1. intermetallic Sr4Pt2Pd (R-3m): SOGGA11 cell volume per atom 30.6 Å³ per atom
2. Cs4RbCuSb2 (cesium rubidium copper antimonide) (R-3m): GGA-PBEsol cell volume per atom 42.0 Å³ per atom
3. α-ZrNI (Pmmn): HSE06+D3 cell volume per atom 24.6 Å³ per atom
4. Zr3In2Ga (P4/mmm): GGA-PBEsol cell volume per atom 20.2 Å³ per atom